Compound	Symmetry	System	Functional	Remark	Highest phonon wavenumber at q = 0 (without LO–TO splitting) [cm^-1]
NbMoN	P4/nmm	under biaxial strain of +2% in the (001) plane	GGA-PBEsol	without LO-TO splitting	604
silver mercury tin telluride Ag2HgSnTe4	I-42m	-	PET-OMat-S (machine-learned potential)	without LO-TO splitting	168